DFT results

r2SCAN+SOC gives CuFeIn₂Rh₄ (P4/mmm) a mL(Fe) with spins along the c direction of 0.067 Bohr magnetons, a mL(Rh) with spins along the c direction of 0.023 Bohr magnetons, an orbital magnetic moment of iron with spins along the a axis of 0.058 Bohr magnetons and an orbital magnetic moment of rhodium with spins along the a axis of 0.026 Bohr magnetons.
r2SCAN with HSE06 band edges gives a Nb_Hf center in Hf₃N₂O₃ (Cmcm) (site 8f at 0 0.14 0.56) (remark: further charges may be stable) a trap level Et − Ev (+/0) of 3.19 eV, a donor ionization energy (+/0) of 1.38 eV, an acceptor ionization energy (0/-) of 3.57 eV, a trap depth Ec − Et (0/-) of 1.01 eV, a trap level Et − Ev (-/3-) of 4.14 eV and a trap depth Ec − Et (-/3-) of 0.43 eV.